Task: estimate the DFT (r2SCAN) result for B11 TiAg (P4/nmm) (+1.6% uniaxial strain along [110]).
Answer: D(E) averaged from about 0.2 eV below to about 0.2 eV above E_F 0.392 states/eV per atom, strain energy E_s 1.007 meV per atom and uniaxial stress (tension positive) 1.149 GPa

Q: What does DFT (r2SCAN) give for CoSb2-type IrN2 (biaxial ε_∥ = -2.25%, (100) plane)?
A: The avg. in-plane stress (+ = tension) is -23.33 GPa.